Simulation summary

compound	space group	functional	formation energy from the elements [eV atom⁻¹]
trigonal Ta4CN	P312, no. 149	r2SCAN+rVV10	-0.9
TaRu4Al3	P4/mmm	r²SCAN	-0.8